Computed values

1. uncovered cubic TaN(100) in a distorted form, tricarbonyl(1,3-cyclohexadiene)ruthenium adsorbed, 1.54 nm² periodic slab model: r²SCAN+rVV10 (remark: a structure isn't fully relaxed; the ideal slab's distortion is peculiar to this cell) closest C···Ta contact, C of the molecule to Ta of the surface 2.04 Å, closest O···Ta contact, O of the molecule to Ta of the surface 2.12 Å, maximum C-O bond elongation upon adsorption 12 %, total Bader charge of the adsorbed molecule -2.31 e